Calculated properties

a-InGaZnO4, In atom (with a share of the trapped electrons; neighbours O at 2.11, 2.12, 2.19 and 2.36 Å; nearest metal In at 3.07 Å; 1.75 Å from the defect) at an O vacancy (charge 0; the missing O was bonded to 3 In and 1 Ga; nearest metals In at 1.8 Å, In at 2.0 Å, In at 2.2 Å, Ga at 2.4 Å and Ga at 3.3 Å)
functional: LAK on r2SCAN geometries
remark: such values missed their lab check, which had only other elements; a learned potential made the glass
quadrupole coupling constant C_Q of ¹¹⁵In: -135 MHz
quadrupolar asymmetry parameter ηQ: 0.41